Relaxed structures from a DFT study of interstitial O near the interface of amorphous Al2O3 on amorphous In3GaZn2O8

They can include metastable forms and reference structures, such as a clean host or a free molecule. Learned potentials proposed many of the starting structures, and made any amorphous part.

A periodic cell (Al104Ga20In60O317Zn40, charge -2), relaxed in HSE06:
541
Lattice="11 11 0 -11 11 0 0 0 26.1985" pbc="T T T"
O 7.539 9.444 0.241
O 0.337 10.065 0.202
O 0.345 21.032 0.202
O -3.463 9.453 0.253
In -2.744 3.502 0.381
In -2.736 14.517 0.379
O -5.456 7.162 0.619
O 5.528 7.174 0.616
In 2.585 14.744 0.634
In 2.589 3.729 0.673
Zn -4.066 11.219 0.813
Zn 6.92 11.209 0.774
Zn -7.363 11.325 0.794
Zn 3.6 11.333 0.755
O -1.759 5.155 1.022
Ga -5.255 5.275 1.037
O -1.75 16.163 1.022
Ga -5.254 16.288 1.048
In 3.458 7.455 1.086
O 1.306 7.704 1.131
In -1.615 9.091 1.086
O -4.995 14.192 1.145
O 5.991 14.183 1.125
In 3.481 18.452 1.105
O 1.327 18.689 1.139
In -1.615 20.069 1.077
O 3.875 5.207 1.42
In 0.097 6.001 1.419
O 3.872 16.208 1.41
In 0.115 16.99 1.413
Zn 0.063 2.38 1.621
Zn 0.066 13.41 1.603
O -1.811 2.243 1.702
O 3.27 9.67 1.737
O -1.806 13.265 1.717
O -7.715 9.655 1.761
Zn 1.336 9.717 1.945
O -7.681 13.021 1.939
O 3.296 13.029 1.904
Zn -9.655 9.703 1.95
O 1.06 3.934 2.283
O 1.056 14.979 2.256
O -1.546 7.479 2.395
O -5.135 11.138 2.44
O 5.867 11.107 2.406
O -1.511 18.47 2.402
O -2.143 10.503 2.583
O 8.878 10.475 2.575
O -10.119 11.766 2.579
O 0.869 11.801 2.58
O -4.474 5.65 2.748
Zn -2.536 5.709 2.723
O -4.45 16.666 2.748
Zn -2.51 16.709 2.732
In -5.623 13.14 2.789
In 5.368 13.1 2.754
O 3.9 7.257 3.135
O -7.067 7.25 3.16
Zn 4.131 5.181 3.43
Zn 4.154 16.147 3.419
Zn -2.122 2.691 3.535
Ga -0.669 11.089 3.505
Ga 10.338 11.057 3.516
Ga -8.643 12.521 3.49
Ga 2.361 12.541 3.481
O 0.562 6.477 3.59
In -6.737 9.428 3.604
O 0.242 9.433 3.612
In 4.263 9.426 3.572
Zn -2.112 13.7 3.554
O 0.599 17.488 3.612
O 0.274 20.419 3.643
O 7.168 12.935 3.941
O -1.561 4.477 4.016
O -3.829 12.962 3.971
O -1.536 15.482 4.036
Ga -0.806 7.714 4.105
In 7.264 10.688 4.148
Ga -0.771 18.716 4.113
O -4.854 8.931 4.197
O 6.143 8.918 4.181
In -3.737 10.705 4.183
O -6.241 14.523 4.191
O 4.754 14.473 4.151
In 0.653 4.41 4.312
Zn 2.302 7.087 4.281
O -7.477 11.324 4.314
O 3.539 11.341 4.271
In 0.674 15.425 4.305
Zn 2.342 18.079 4.314
O -0.947 1.468 4.602
In -4.568 6.898 4.585
In 6.464 6.892 4.581
O -0.969 12.462 4.635
O 2.662 5.257 4.829
O 2.701 16.244 4.832
O 1.787 2.565 4.895
O 1.776 13.576 4.893
O -2.465 7.133 4.988
O -2.433 18.137 4.992
O 2.925 8.693 5.199
O -8.05 8.678 5.252
Zn 1.173 9.484 5.365
Zn 1.199 20.477 5.406
O -2.187 10.175 5.626
O 8.836 10.168 5.572
In -4.678 13.888 5.641
In 6.296 13.868 5.606
O -4.152 4.986 5.67
O -4.103 15.997 5.697
O -0.164 8.086 5.866
O -0.147 19.088 5.898
O -4.649 11.5 6.015
Zn 4.318 11.506 6.041
O 6.338 11.488 5.978
In -2.044 4.961 6.051
Zn -6.668 11.513 6.07
In -2.004 15.947 6.082
In 3.124 3.896 6.237
O 5.135 6.89 6.199
O 0.109 4.857 6.272
O -5.828 6.94 6.271
In 3.085 14.911 6.285
O 0.155 15.865 6.279
Zn 1.177 1.591 6.544
In -1.822 12.038 6.533
In 9.177 12.041 6.478
Zn 1.154 12.619 6.552
O -6.477 13.401 6.621
O 4.49 13.398 6.604
O -2.891 2.933 6.721
O 1.098 10.676 6.831
O -2.886 13.942 6.782
In -2.098 19.396 6.827
In -2.118 8.4 6.853
O -9.855 10.653 6.886
Zn 0.367 6.572 7.06
In 3.882 8.21 7.083
In -7.093 8.251 7.15
Zn 0.389 17.574 7.087
Zn -5.135 5.468 7.315
Zn -5.132 16.486 7.315
O -0.401 2.075 7.47
O 4.321 10.238 7.548
O -0.412 13.123 7.49
O -1.667 6.396 7.616
O -6.677 10.283 7.611
O -1.627 17.394 7.646
O 2.135 2.825 7.76
O 1.791 7.755 7.825
O 2.116 13.829 7.806
O 7.186 8.697 7.924
O 1.788 18.757 7.892
O -3.832 8.746 7.977
In 6.455 10.728 7.971
In -4.541 10.77 8.026
O 4.173 4.726 8.075
O 4.155 15.73 8.075
Ga 0.912 9.462 8.174
Ga 0.934 20.467 8.247
O 8.379 11.521 8.37
O -2.617 11.571 8.455
O -0.826 9.078 8.707
In 4.011 13.511 8.712
In -6.988 13.562 8.722
In 7.805 13.774 8.825
O -0.815 20.125 8.802
O -4.184 4.811 8.91
O -5.032 12.741 8.942
O 5.975 12.727 8.894
In -3.22 13.803 8.888
O -4.187 15.871 8.94
In 0.371 3.015 9.117
O 4.427 7.939 9.144
Zn -2.375 5.591 9.242
O -6.612 8.018 9.237
In 0.349 14.009 9.17
Zn -2.355 16.604 9.272
O -1.556 3.847 9.678
Zn 2.226 7.558 9.822
In 6.559 8.122 9.845
O -9.157 9.64 9.847
O 1.812 9.627 9.765
In 3.972 10.019 9.794
O -1.583 14.852 9.772
In -4.441 8.162 9.894
In -7.025 10.088 9.87
O 3.335 11.977 9.919
Zn 2.227 18.512 9.857
O -7.673 12.051 9.981
In 4.761 16.246 10.046
In 4.769 5.286 10.054
O 6.088 10.149 10.079
O -4.918 10.194 10.165
In 9.286 11.082 10.181
O -0.08 1.273 10.273
Ga -0.88 8.078 10.302
In -1.747 11.163 10.286
O -0.049 12.251 10.296
O 1.819 3.804 10.37
O -2.519 7.204 10.382
O -2.525 18.199 10.426
Ga -0.886 19.072 10.377
O 1.711 14.857 10.464
O 0.478 6.918 10.578
Zn 1.616 11.421 10.672
Zn -9.425 11.452 10.67
O -6.408 14.313 10.711
O 4.519 14.292 10.693
O 0.481 17.933 10.691
O 8.004 12.684 10.818
Zn 5.972 12.63 10.858
Zn -5.081 12.68 10.944
O -3.05 12.738 10.938
O 3.178 6.38 11.043
O -5.019 6.514 11.133
O 3.163 17.349 11.088
O 5.973 6.56 11.203
O -1.184 9.528 11.49
O -1.153 20.529 11.541
Ga -8.042 13.872 11.591
Ga 2.913 13.944 11.616
In 1.398 5.383 11.817
In -1.814 2.961 11.891
O 3.598 9.466 11.864
O -7.304 9.566 12.038
In -1.86 14.02 12.023
In 1.309 16.405 11.979
Zn -3.139 6.424 12.136
Zn -3.194 17.434 12.215
O -0.157 3.99 12.346
In -6.528 7.511 12.293
In 4.441 7.543 12.348
O -8.938 12.409 12.293
O 2.114 12.421 12.297
O -3.06 4.557 12.571
O 5.521 12.312 12.633
O -0.203 15.018 12.567
O -4.787 8.596 12.675
O -5.679 12.282 12.716
O 2.932 4.221 12.833
O 6.137 8.712 12.776
Zn -5.536 10.377 12.845
Zn 5.255 10.435 12.782
O -3.011 15.62 12.797
O 2.851 15.243 12.908
O -1.044 1.409 13.296
Ga -1.069 8.998 13.293
O -0.976 12.415 13.282
Ga -1.069 19.95 13.338
O -2.323 7.627 13.462
O -2.371 18.646 13.505
Ga 0.769 1.46 13.575
Ga 0.846 12.503 13.598
O 0.625 8.455 13.746
In -8.562 9.435 13.699
In 2.543 9.554 13.765
O 0.62 19.373 13.789
O 0.799 5.761 13.888
O 3.337 7.552 14.049
O 3.441 18.544 14.028
Al -0.064 4.272 14.061
O 0.713 16.741 14.145
Ga -5.086 13.11 14.222
Ga 5.943 13.119 14.19
O 5.704 14.969 14.203
Al -3.448 4.283 14.274
Al -0.11 15.229 14.317
Zn 3.866 4.492 14.395
O 4.246 10.527 14.438
O -3.274 13.397 14.422
O -5.271 14.947 14.386
Zn 3.89 15.557 14.393
O 7.724 13.505 14.531
Al -3.358 15.242 14.499
O 0.966 2.966 14.63
In -3.892 8.52 14.57
In 7.149 8.726 14.564
O -9.627 11.02 14.561
O 1.21 10.989 14.571
O -4.692 10.45 14.682
O 9.423 9.905 14.815
O -1.625 9.955 14.8
O 0.953 13.899 14.782
O -1.558 4.577 14.926
Al 0.735 7.131 14.92
O 6.846 10.744 14.988
Al 0.611 18.162 15.12
In 8.938 11.957 15.207
In -1.814 12.107 15.224
O -1.583 15.239 15.316
O -3.71 5.758 15.351
O -3.673 16.742 15.508
O -7.951 9.417 15.751
Al 5.271 10.882 15.772
O 5.177 12.664 15.849
O 4.018 5.778 15.946
O -0.828 7.282 15.864
Al 3.514 7.593 15.89
Al -7.362 7.659 15.873
O -5.398 7.715 15.935
O 5.546 7.731 15.909
O -5.747 12.593 15.935
Al -2.019 5.95 15.955
O 2.656 9.182 15.966
O 4.069 16.788 15.959
O -0.838 18.458 16.076
O 3.018 3.517 16.231
O 1.832 6.732 16.212
O 1.928 17.908 16.24
Al -1.3 8.992 16.288
Al 1.623 10.549 16.253
Al -9.185 10.59 16.278
Al -4.856 11.083 16.288
O 3.01 14.557 16.322
Al 1.181 2.633 16.359
Al -5.198 5.888 16.423
Al 5.73 5.881 16.388
Al -2.316 17.548 16.419
O -0.605 2.075 16.512
Al 1.245 13.637 16.547
Al -1.398 20.356 16.547
O -2.97 8.535 16.609
Al 2.366 5.129 16.735
O 7.999 8.285 16.653
O -0.582 13.049 16.738
Al 2.374 16.218 16.702
O -3.182 11.45 16.772
O 2.117 12.121 16.853
O -8.97 12.212 16.92
Al 4.553 13.907 16.93
O 0.124 9.822 17.006
Al -6.463 13.887 16.951
O 0.663 15.349 17.02
O 0.339 20.819 16.976
O 0.665 4.229 17.097
O 8.689 10.873 17.114
Al -1.251 14.707 17.169
O 5.786 15.18 17.209
O 5.267 9.914 17.293
O -5.31 15.216 17.26
Al -1.206 3.458 17.396
Al 6.358 8.356 17.444
O -5.519 9.889 17.406
O -2.149 5.011 17.472
Al -4.497 8.317 17.48
O 8.053 13.652 17.749
O -2.972 13.972 17.732
O -2.122 16.295 17.691
O -4.389 6.488 17.944
O 3.81 7.734 17.916
O -7.163 7.801 17.875
O -4.435 17.449 17.956
Al -3.692 4.23 18.097
Al -3.771 15.503 18.113
O -8.399 10.345 18.263
Al 8.053 11.981 18.321
Al -3.112 12.323 18.299
Al 3.939 9.414 18.353
Al -6.93 9.452 18.353
O 2.477 10.323 18.385
O 4.263 13.056 18.425
O 2.53 5.277 18.488
O -6.815 13.092 18.466
O 2.516 16.334 18.457
Al 0.745 9.634 18.715
Al -8.455 12.201 18.742
Al 2.622 12.19 18.668
Al 0.846 20.681 18.69
O 1.423 13.552 18.754
Al 2.681 17.999 18.938
O 1.42 2.571 19.007
Al 2.643 6.946 18.971
Al 1.038 15.398 19.027
Al 1.078 4.353 19.096
O 1.26 7.994 19.137
O 6.517 11.542 19.125
O -4.555 11.691 19.14
O -0.784 14.56 19.09
O -0.845 3.461 19.191
O -4.204 8.59 19.241
O 6.708 8.595 19.187
O 1.331 19.066 19.2
O -0.865 20.133 19.25
O -0.921 9.076 19.329
O -0.003 5.737 19.439
O -1.763 11.992 19.372
O 0.03 16.824 19.437
Al -0.169 12.898 19.474
Al -3.819 6.845 19.63
O 0.533 11.167 19.649
O 9.316 11.949 19.575
Al -0.124 1.863 19.68
O -10.251 11.203 19.667
Al -3.851 17.877 19.664
O -3.518 4.677 19.818
Al -1.604 16.101 19.833
Al -0.393 7.43 19.907
Al 5.137 12.548 19.918
O -3.569 15.789 19.869
Al -0.363 18.492 19.895
Al -1.601 5.014 19.952
O -2.122 6.772 20.011
Al -5.937 12.607 19.966
O -2.131 17.881 19.991
O -6.479 9.417 20.145
O 4.469 9.4 20.144
Al -4.623 10.066 20.247
Al -1.49 10.453 20.243
Al 6.358 10.022 20.268
Al 9.504 10.362 20.312
O -7.637 11.939 20.424
O 3.375 11.95 20.367
O 3.437 17.812 20.523
O 3.355 6.82 20.579
O -5.061 6.414 20.845
O 5.874 6.454 20.857
O 5.912 13.856 20.944
O 1.814 15.336 20.862
O 1.779 4.375 20.972
O -3.035 10.255 21.026
O -5.125 13.896 20.981
O 7.967 10.133 21.051
O 0.411 12.955 21.238
Al -6.177 7.805 21.272
Al 4.761 7.827 21.279
Al -4.884 15.699 21.302
Al 6.133 15.659 21.284
O 0.408 1.901 21.41
Al 3.742 10.548 21.443
O -5.422 11.421 21.38
O 5.584 11.402 21.357
Al -7.201 10.539 21.477
Al -10.068 11.187 21.544
Al 0.853 11.235 21.498
O -1.183 4.63 21.635
O 0.125 7.428 21.616
O -8.907 9.856 21.601
O 2.024 9.894 21.56
O -1.22 15.696 21.556
Al 2.923 16.52 21.593
O 0.106 18.481 21.616
Al 2.901 5.545 21.697
O -0.68 10.456 21.809
O -0.602 21.38 21.806
O -4.855 8.825 21.968
O 6.104 8.823 21.972
Al 1.365 3.122 22.132
Al 1.346 14.134 22.053
O 4.322 4.616 22.243
O 4.345 15.603 22.179
Al -4.509 12.74 22.29
Al 6.495 12.718 22.28
Al 1.652 8.191 22.39
Al 1.682 19.163 22.381
Al 0.09 5.759 22.523
Al 0.057 16.782 22.451
O -7.391 8.241 22.582
O 3.564 8.302 22.588
Al -3.457 9.614 22.605
Al 7.516 9.568 22.643
O -2.852 13.327 22.683
O 8.15 13.301 22.702
O 1.841 17.307 22.747
O -3.841 4.858 22.816
O -3.851 15.887 22.822
O 1.844 6.35 22.857
Al -2.19 15.147 22.945
Al -2.197 4.105 22.988
O -8.254 13.422 23.046
O 2.732 13.46 22.996
O -7.012 10.934 23.297
O 3.958 10.961 23.256
O 0.573 15.063 23.291
O 0.622 4.072 23.369
O 0.982 11.483 23.44
O -2.088 8.893 23.475
Al -0.634 9.987 23.467
O -9.979 11.397 23.497
Al -6.872 14.415 23.529
Al 4.127 14.428 23.489
O -2.084 19.882 23.494
Al -0.603 20.948 23.481
O -3.967 11.102 23.562
O 7.016 11.086 23.554
O -1.23 5.893 23.75
O -5.427 13.406 23.695
O 5.563 13.4 23.666
O -1.235 16.888 23.72
O 0.695 8.838 23.863
Al -8.343 11.858 23.913
Al 2.626 11.899 23.86
O 0.712 19.776 23.871
O -6.033 6.414 24.118
O 4.962 6.462 24.109
Al -4.482 5.75 24.227
Al -6.885 7.892 24.209
Al 4.088 7.924 24.205
Al -2.49 12.508 24.239
Al 8.511 12.47 24.247
Al -4.501 16.762 24.233
Al -5.581 10.795 24.337
Al 5.383 10.814 24.309
Al -1.806 7.376 24.411
Al -1.803 18.358 24.419
O -1.672 3.358 24.61
O -1.206 11.323 24.585
O 9.804 11.297 24.581
O -1.681 14.378 24.588
O -5.646 9.092 24.812
O 5.339 9.115 24.804
O -3.489 7.096 24.85
Al 0.057 14.83 24.934
O -3.494 18.101 24.851
Al 0.061 3.811 24.988
O 2.773 8.064 25.349
Al 0.515 11.601 25.333
O -7.003 14.378 25.316
O 3.994 14.391 25.278
Al 0.531 0.572 25.356
O 2.794 19.03 25.352
O 2.336 11.615 25.534
O -4.419 4.599 25.572
Al 0.972 8.414 25.62
O -8.645 11.607 25.589
O -3.55 12.793 25.648
O 7.44 12.775 25.639
Al -5.32 13.58 25.594
Al 5.67 13.584 25.57
O -4.433 15.619 25.583
Al 0.992 19.378 25.625
O -0.788 7.786 25.783
Al -4.49 8.201 25.817
Al 6.493 8.207 25.807
O -5.808 11.749 25.826
O 5.166 11.761 25.801
O 0.432 13.317 25.841
O -0.777 18.753 25.791
O 0.434 2.288 25.861
O 1.008 4.902 26.003
O 1.011 15.916 25.952
